Simulation summary

compound  space group  functional  remark  result
orthorhombic YCu3Ge2  Cmcm, No. 63  r²SCAN  -  formation energy -0.44 eV/atom
tetragonal Sr3VO5  I-42d, No. 122  r2SCAN+U  the magnetic order is undecided  magnetic moment 0.11 μB/atom
ZnPtO2  P42/mmc  r²SCAN  -  calculated least direct gap 1.04 eV
monoclinic Fe2VO5  C2/c, No. 15  r2SCAN+U  -  density 4.10 g/cm³
orthorhombic YMnScS4  Imma, No. 74  r²SCAN  -  magnetic moment 0.00 μB/atom
rhombohedral IrMoO6  R-3, No. 148  r2SCAN+U  -  largest atomic moment 0.57 μB; magnetisation 0.00 T; size of the spin polarisation at Fermi level 0.00 %; lead of parallel spins over the best other order -59 meV per magnetic atom
tetragonal MnGeO4  I4_1md, No. 109  r²SCAN  -  largest atomic moment 2.44 μB; magnetisation 0.00 T; lead of parallel spins over the best other order -26 meV per magnetic atom
orthorhombic Ba2WS5  Pnma, No. 62  r2SCAN+rVV10  -  formation energy -1.55 eV/atom
orthorhombic HfO(CO3)  Pbca, No. 61  r2SCAN+rVV10  -  magnetic moment 0.00 μB/atom
tetragonal BaSm2Mn2Sb4  I-42d, No. 122  r²SCAN  -  shear modulus 28 GPa; Young's modulus 70 GPa
rhombohedral SnAs2Te4  R-3m, No. 166  r2SCAN+rVV10  -  magnetic moment 0.00 μB/atom
rhombohedral BaSn2As2  R-3m, No. 166  r2SCAN+rVV10  -  formation energy -0.66 eV/atom
trigonal SrMnGeO5  P-3m1, No. 164  r2SCAN+U  -  formation energy -2.10 eV/atom
tetragonal SrN2  I4/mmm, No. 139  r²SCAN  not an altermagnet  spin polarisation of a current along its best direction 0.00 %; largest altermagnetic splitting 0.00 eV; mean altermagnetic splitting 0.000 eV
triclinic CuCoIn2Se5  P1, No. 1  r2SCAN+rVV10  the magnetic order is undecided  magnetic moment 0.01 μB/atom
YVCo3  Pmmn  r²SCAN  -  density 6.83 g/cm³; energy above competing phases 50 meV/atom; cohesive energy 4.69 eV/atom; states at Fermi level 0.46 per eV per atom
Pb3Fe4O9  R-3  r2SCAN+U  -  volume 17.1 Å³/atom
tetragonal AgBSe2  I-42d, No. 122  r2SCAN+rVV10  -  formation energy -0.13 eV/atom
Li2Ti5Se8  C2/m  r²SCAN  -  energy above competing phases 11 meV/atom; states at Fermi level 0.16 per eV per atom
Bi2MnO4  P21/c  r²SCAN  -  bulk modulus 36 GPa
monoclinic Ag3VO4  P2_1/m, No. 11  HSE06  -  magnetic moment 0.00 μB/atom
triclinic LaMg2GaO5  P-1, No. 2  r²SCAN  -  volume 12.1 Å³/atom
triclinic Sc2Au3P4  P-1, No. 2  r2SCAN+rVV10  -  formation energy -0.72 eV/atom
orthorhombic MgZn2O3  Cmc2_1, No. 36  r²SCAN  -  magnetic moment 0.00 μB/atom
SrLaPt  Pmmn  r2SCAN+rVV10  -  shear modulus 14 GPa; Young's modulus 36 GPa
CuBi  P21/c  optB86b-vdW  -  volume 22.9 Å³/atom
In4C  P-1  r²SCAN  -  magnetic moment 0.00 μB/atom
triclinic K2NaMg4Ga4NH2O2F24  P1, No. 1  r²SCAN  -  formation energy -2.90 eV/atom
monoclinic Ti2GeO5  P2_1/c, No. 14  r2SCAN+U  -  calculated band gap 1.95 eV
tetragonal MgTi2Au  P4/nmm, No. 129  r²SCAN  -  magnetic moment 0.00 μB/atom
orthorhombic NbCoP  Pnma, No. 62  r²SCAN  -  formation energy -0.88 eV/atom
triclinic Au3IrOF4  P-1, No. 2  r2SCAN+rVV10  -  formation energy -0.94 eV/atom